orthorhombic antiperovskite Ba$_{3}$GeO (100) surface
functional: r2SCAN+rVV10
surface energy σ: 0.58 J m-2

Ti3Mo2Ga3 (P63/mcm)
functional: r²SCAN
enthalpy of formation: -0.39 eV per atom

Li2HfO3 (C2/m)
functional: r²SCAN
average volume per atom: 10.1 Å³/atom

HgGa2SeS3 (P1)
functional: HSE06+D3
computed band gap E$_{g}$: 2.51 eV

CsAgSc$_{2}$S$_{4}$ (R3m)
functional: r²SCAN
net magnetization: 0.00 μB per atom

chalcopyrite AgAlS$_{2}$, Ag vacancy (V$_{Ag}$)
functional: the study of a defect (r2SCAN, against HSE06's band edges, with one trapped carrier's self-interaction removed)
defect formation energy at mid-gap under the most favorable growth conditions: -0.10 eV

PbSb2O6 (P-31m)
functional: r2SCAN, with faces that a learned potential relaxed and DFT didn't
formation energy of a 5 nm nanoparticle from MLIP-relaxed slabs (no DFT relaxation): -1.442 eV per atom

MoCoP (012) surface (Pnma)
functional: r²SCAN
surface energy σ: 2.36 J m-2

HfO2: monoclinic HfO2 with 1 O and 3 H added, in charge state −1, structure 245a16
functional: PBEsol
relative energy (starting structure = 0): -2.49 eV

InAlO3 (R3m)
functional: r²SCAN
enthalpy of formation: -2.54 eV per atom

CsI$_{3}$ (R$\bar{3}$m)
functional: r2SCAN+rVV10
density ρ: 4.68 g cm⁻³
ΔE vs. competing phases: 22 meV per atom
cohesive energy: 2.22 eV per atom
measured: CsI3 (orthorhombic, Pnma): density = 4.47 g/cm³ (298 K)

HfSiAs (P4/nmm)
functional: GGA-PBEsol
net magnetization: 0.00 μB per atom

ThTc$_{2}$Si$_{2}$ (001) surface (I4/mmm)
functional: r²SCAN
surface energy σ: 1.53 J m-2

Ti$_{4}$Cd$_{5}$N$_{3}$ (R$\bar{3}$m)
functional: r²SCAN
net magnetization: 0.00 μB per atom

SnO$_{2}$ (Pnma)
functional: r²SCAN
enthalpy of formation: -1.77 eV per atom
measured: SnO2 (tetragonal, P42/mnm): formation enthalpy = -580.7 kJ/mol (298 K)

RhSbS (P213)
functional: r2SCAN+rVV10
average volume per atom: 18.4 Å³/atom